| formula | symmetry | case | functional | result |
|---|---|---|---|---|
| Ga1 Mo3 Se3 | P63/m | lead at the gallium position (Pb_Ga), 1 in 4 | GFN1-xTB (tight binding) | calculated gap between filled and empty levels 0.000 eV |
| Al2 Ba1 S4 | P4/nbm | neutral aluminum-site vacancy (V_Al) (site 1 of 2), 28-atom cell | PBE0-1/3 | calculated gap between filled and empty levels 2.145 eV; net spin moment of the cell 1 μB; largest spin moment on one atom 0.326 μB |